Calculated properties

Within DFT-HSE06, the (010) surface of BaCaSn (Pnma) (10.5 Å film) is found to have an average distance from each atom to its closest neighbor of 3.267 Å, an extent of the slab's atomic coordinates along the surface normal of 8.234 Å and a shortest interatomic distance d_min of 3.088 Å.